Calculated properties

When the Al_Zr defect in ferroelectric orthorhombic ZrO₂ (under the most favourable growth conditions for the dopant, Δμ_Al = -6.62 eV and Δμ_Zr = -8.99 eV relative to the elemental phases) is calculated with r2SCAN with HSE06 band edges (remark: not checked against measurements), the formation energy with Fermi level at valence band top (charge +1) is 1.40 eV, the formation energy with Fermi level at valence band top (charge 0) is 2.71 eV, the formation energy with Fermi level at valence band top (charge -1) is 3.84 eV and the formation energy with Fermi level in mid gap is 1.09 eV.

When Si on Sc's site in ScAl7N8 (space group Cm) (an ordered alloy, in the growth that favours it most, with chemical potentials relative to the elements of 0 eV for Si and -2.13 eV for Sc) is calculated with r2SCAN with HSE06 band edges + a polaron self-interaction correction (remark: the host itself is unstable; the chemical potentials are unsure; not checked against measurements), the formation energy with Fermi level at valence band top (charge 0) is 0.17 eV.

When the Sr_Si defect in 4H-SiC (2a site, 4-fold coordinated by C, average neighbour distance 1.88 Å, at the chemical potentials giving the lowest formation energy, μ_Sr = -0.48 eV and μ_Si = -0.58 eV referenced to the elements) is calculated with r2SCAN with HSE06 band edges (remark: not converged with the cell's size; not checked against measurements), the formation energy with Fermi level at valence band top (charge +2) is 5.85 eV, the formation energy with Fermi level at valence band top (charge +1) is 6.33 eV, the formation energy with Fermi level at valence band top (charge 0) is 7.32 eV, the formation energy with Fermi level at valence band top (charge -1) is 8.76 eV, the formation energy with Fermi level at valence band top (charge -2) is 10.71 eV and the formation energy with Fermi level in mid gap is 7.19 eV.

When interstitial As in ferroelectric LiTaO3 (space group R3c) (in the growth that favours it most, with chemical potentials relative to the elements of 0 eV for As) is calculated with r2SCAN with HSE06 band edges (remark: a lower state may be missing; an unsure finite-size correction; not checked against measurements), the formation energy with Fermi level at valence band top (charge +5) is -11.91 eV.

When H on O's site in monoclinic HfO2 (space group P21/c) (on the 4e site with 3 Hf + 1 O neighbours at a mean 2.19 Å, in the growth that favours it most, with chemical potentials relative to the elements of -0.71 eV for H and -5.59 eV for O) is calculated with r2SCAN with HSE06 band edges + a polaron self-interaction correction (remark: not checked against measurements), the formation energy with Fermi level at valence band top (charge 0) is 1.37 eV.

When the Ta_Si defect in diamond cubic Si (space group Fd3̄m, No. 227) (under the most favourable growth conditions for the dopant, Δμ_Ta = -1.38 eV and Δμ_Si = 0 eV relative to the elemental phases) is calculated with r2SCAN with HSE06 band edges (remark: not checked against measurements), the formation energy with Fermi level at valence band top (charge +1) is 4.50 eV, the formation energy with Fermi level at valence band top (charge 0) is 4.86 eV, the formation energy with Fermi level at valence band top (charge -1) is 5.70 eV and the formation energy with Fermi level in mid gap is 4.86 eV.

When Al on Si's site in Si2CN4 (space group Aea2) (with chemical potentials relative to the elements of -3.26 eV for Al and -2.98 eV for Si) is calculated with r2SCAN with HSE06 band edges + a polaron self-interaction correction (remark: the host itself is unstable; the chemical potentials are unsure; not checked against measurements), the formation energy with Fermi level at valence band top (charge 0) is 1.46 eV.

We ran r2SCAN with HSE06 band edges on the Wᵢ defect in α-Al₂O₃ (at the chemical-potential limit giving the lowest formation energy, Δμ(W) = 0 eV (elemental reference)) (remark: a lower state may be missing; not checked against measurements) and found that its formation energy with Fermi level at valence band top (charge +2) is 2.19 eV, its formation energy with Fermi level at valence band top (charge +1) is 7.72 eV, its formation energy with Fermi level at valence band top (charge 0) is 14.03 eV, its formation energy with Fermi level at valence band top (charge -1) is 21.49 eV and its formation energy with Fermi level at valence band top (charge -2) is 28.47 eV.